Computed values

Task: estimate the r²SCAN with spin–orbit coupling result for KFe(CO)3(CN)3 [R-3].
Answer: r2SCAN band gap with spin-orbit coupling 4.72 eV

Task: estimate the r2SCAN result for ScAg2Sn [P4/mmm].
Answer: stiffness matrix element C11 130 GPa, stiffness matrix element C12 77.0 GPa, stiffness matrix element C13 64.2 GPa, stiffness matrix element C33 115 GPa, stiffness matrix element C44 35.9 GPa and stiffness matrix element C66 53.2 GPa

Task: estimate the r2SCAN result for La2Mg15Al2 [R-3m, No. 166].
Answer: C_abs/V of a small sphere in water (400–700 nm) 11 μm²/μm³ and C_abs/V of a small sphere in water (700–1350 nm) 2.5 μm²/μm³

Q: What does r²SCAN+U give for ZnNiTe3O8 [C2]?
A: The stiffness matrix element C44 is 23.9 GPa, the stiffness matrix element C55 is 42.5 GPa, the stiffness matrix element C66 is 20.6 GPa, the stiffness matrix element C15 is -1.3 GPa, the stiffness matrix element C25 is 3.1 GPa and the stiffness matrix element C35 is -2.4 GPa.

Q: What does HSE06 give for Ag4TiSe4 [I-42m, No. 121]?
A: The calculated bandgap is 2.0 eV.

Q: What does r²SCAN+rVV10 give for Cs2RuCl4F2 [I4/mmm, No. 139]?
A: The 5p-projected electron count per Cs site in the occupied bands is 6.0, the Cs 5p-band center vs. VBM (occupied states) is -6.93 eV, the 4d-projected electron count per Ru site in the occupied bands is 6.0, the Ru 4d-band center vs. VBM (occupied states) is -3.50 eV, the 3p-projected electron count per Cl site in the occupied bands is 5.5 and the Cl 3p-band center vs. VBM (occupied states) is -2.50 eV.

Task: estimate the HSE06 result for Na2CaCoCl6 [R3, No. 146].
Answer: largest absolute integrated magnetization in any Co atomic sphere 2.71 μ_B

Task: estimate the r2SCAN result for Ca2NiRhSb2 [Ibam, No. 72].
Answer: magnetic moment per atom 0.0 μB/atom